Simulation summary

[r2SCAN] orthorhombic NiCo2Ti (space group Cmmm) (remark: doubtful): average volume per atom = 11.6 Å3/atom
[PBEsol] tetragonal ZnIrTi4 (space group P4/mmm) (remark: without LO-TO splitting): highest optical phonon frequency at Γ = 332 cm-1
[r2SCAN] Ti6O (space group P-31m): density of states within about 0.2 eV of the Fermi energy = 0.688 states/eV per atom
[SCAN+rVV10] monoclinic TiHf2SSe5 (space group Cm), pressure: 3 GPa (remark: doubtful: the gap is so narrow that the bands may be crossed or inverted): calculated minimum direct band gap = 0.110 eV
[PBEsol] tetragonal ZnFr2F4 (space group I4/mmm): C33 = 38.63 GPa, C44 = 8.41 GPa, VRH Poisson's ratio = 0.304, polycrystalline longitudinal elastic wave velocity vl = 2.578 km/s, vt (polycrystal) = 1.369 km/s, elastic-constant Debye temperature TD = 168.9 K
[AM05] tetragonal CuNb (space group P4/mmm): average volume per atom = 14.6 Å3/atom
[r²SCAN+D3(BJ)] 6H-silicon carbide: calculated minimum direct band gap = 3.545 eV; vs experimental value: SiC (3C, F-43m): smallest direct gap = 6.0 eV (298 K)
[GLLB-SC] monoclinic SiGe (space group P2_1), -3% axial strain in the [100] direction: calculated minimum direct band gap = 1.263 eV
[PBE0] monoclinic Sc3Cd3As3SeS2 (space group Cm): calculated band gap Eg = 2.96 eV
[GFN1-xTB (tight binding)] TiO2(B) (space group C2/m), +1% uniaxial strain along [010]: strain energy Es = 0.545 meV per atom, uniaxial stress (+ tensile, − compressive) = 1.645 GPa
[GW (G0W0@r²SCAN)] CsScCdF6 (space group P312): calculated minimum direct band gap = 8.897 eV
[DD-r²SCANH] hexagonal trichloroborane (space group P6_3/m), pressure: 1 GPa: calculated minimum direct band gap = 8.746 eV
[r2SCAN] cubic FeCrNb2 (space group Fm-3m) (remark: without LO-TO splitting): highest optical phonon frequency at Γ = 275 cm-1
[PBEsol] tetragonal AlTi3N (space group P4/mbm): density of states within about 0.4 eV of the Fermi energy = 0.848 states/eV per atom
[PET-MAD-S 1.6 (machine-learned potential)] rhombohedral InScRb2Br6 (space group R-3): average volume per atom = 36.8 Å3/atom
[LDA+SOC] cubic GaCuRh2 (space group Fm-3m): lowest optical phonon frequency at Γ (imaginary shown as negative) = 178.6 cm-1